| compound | symmetry | functional | result | measured |
|---|---|---|---|---|
| trigonal Ta3Ti2C4F | P3m1, no. 156 | r2SCAN+rVV10 | D_calc 10.38 g/cm^3; decomposition energy (negative if stable) 22 meV/atom; cohesion energy 7.89 eV atom⁻¹; density of states at the Fermi level 0.38 per eV per atom | - |
| tetragonal CuZrSiAs | P4/nmm, no. 129 | r2SCAN | D_calc 6.62 g/cm^3; decomposition energy (negative if stable) 14 meV/atom; cohesion energy 4.96 eV atom⁻¹; density of states at the Fermi level 0.15 per eV per atom | - |
| triclinic Zr2Se5S | P-1, no. 2 | r2SCAN+rVV10 | D_calc 5.40 g/cm^3; decomposition energy (negative if stable) 6 meV/atom; cohesion energy 4.85 eV atom⁻¹ | - |
| monoclinic FeBiSr2O6 | C2/m, no. 12 | r2SCAN+U | D_calc 6.72 g/cm^3; decomposition energy (negative if stable) -13 meV/atom | - |
| SrS·2H2O | P4mm | r2SCAN | D_calc 2.84 g/cm^3; decomposition energy (negative if stable) 22 meV/atom; cohesion energy 3.85 eV atom⁻¹ | - |
| orthorhombic Rh2Se3 | Pbcn, no. 60 | r2SCAN+rVV10 | D_calc 8.11 g/cm^3; cohesion energy 4.47 eV atom⁻¹; density of states at the Fermi level 0.064 per eV per atom | - |
| rhombohedral Au3Na2CsAs2 | R-3m, no. 166 | r2SCAN+rVV10 | D_calc 7.62 g/cm^3; cohesion energy 3.06 eV atom⁻¹ | - |
| monoclinic MgSiO4H2 | P21/c, no. 14 | r2SCAN+rVV10 | D_calc 3.50 g/cm^3; decomposition energy (negative if stable) 126 meV/atom; cohesion energy 5.08 eV atom⁻¹ | MgSiO4H2 (phase H, Pnnm): density 3.47 g/cm³ |
| monoclinic Sn3TlAuRb4 | Cc, no. 9 | PBE | D_calc 4.92 g/cm^3; decomposition energy (negative if stable) -23 meV/atom; cohesion energy 2.26 eV atom⁻¹ | - |
| LaCu3Fe4O12 | Im-3 | r2SCAN+U | D_calc 6.04 g/cm^3; decomposition energy (negative if stable) -3 meV/atom | - |
| hexagonal NbInTe2 | P-6m2, no. 187 | r2SCAN | D_calc 6.57 g/cm^3; decomposition energy (negative if stable) 113 meV/atom; cohesion energy 3.73 eV atom⁻¹; density of states at the Fermi level 0.52 per eV per atom | - |
| monoclinic BeCoSe2O6 | P21, no. 4 | r2SCAN+U | D_calc 4.51 g/cm^3; decomposition energy (negative if stable) 51 meV/atom | - |
| orthorhombic MoKrI3 | Pmma, no. 51 | r2SCAN+rVV10 | D_calc 4.90 g/cm^3; decomposition energy (negative if stable) 8 meV/atom; cohesion energy 2.39 eV atom⁻¹ | - |
| triclinic VFe2O5 | P-1, no. 2 | r2SCAN+rVV10 | D_calc 4.99 g/cm^3; decomposition energy (negative if stable) 31 meV/atom; cohesion energy 5.69 eV atom⁻¹; density of states at the Fermi level 0.16 per eV per atom | - |
| orthorhombic MoNCl | Pmmn, no. 59 | r2SCAN+D4 | D_calc 4.86 g/cm^3; decomposition energy (negative if stable) 125 meV/atom; density of states at the Fermi level 0.22 per eV per atom | - |
| full-Heusler InHfRh2 | - | r2SCAN | D_calc 12.44 g/cm^3; decomposition energy (negative if stable) 24 meV/atom; cohesion energy 5.77 eV atom⁻¹; density of states at the Fermi level 0.66 per eV per atom | - |
| monoclinic H2SCl2O4 | Cm, no. 8 | r2SCAN+D4 | D_calc 2.15 g/cm^3 | - |
| orthorhombic LiRb2Cl3 | Cmcm, no. 63 | r2SCAN+rVV10 | D_calc 2.88 g/cm^3; decomposition energy (negative if stable) 2 meV/atom; cohesion energy 3.43 eV atom⁻¹ | - |
| cubic CdEuLiGe | F-43m, no. 216 | r2SCAN | D_calc 6.61 g/cm^3; cohesion energy 2.43 eV atom⁻¹; density of states at the Fermi level 0.447 per eV per atom | - |
| tetragonal Zr2Al2O5S2 | I4/mmm, no. 139 | PBE | D_calc 4.37 g/cm^3; decomposition energy (negative if stable) 60 meV/atom; cohesion energy 6.39 eV atom⁻¹ | - |
| stannite-type GaZn2CuSe4 | - | r2SCAN | D_calc 5.41 g/cm^3; cohesion energy 3.18 eV atom⁻¹ | - |
| monoclinic MnBF6 | P21, no. 4 | r2SCAN+U+rVV10 | D_calc 3.26 g/cm^3; decomposition energy (negative if stable) 24 meV/atom | - |
| tetragonal Al3SmGe | I4mm, no. 107 | r2SCAN | D_calc 5.12 g/cm^3; density of states at the Fermi level 0.27 per eV per atom | - |
| tetragonal Sn3Au2Mg | P-4m2, no. 115 | r2SCAN | D_calc 9.06 g/cm^3; decomposition energy (negative if stable) 19 meV/atom; cohesion energy 3.32 eV atom⁻¹; density of states at the Fermi level 0.35 per eV per atom | - |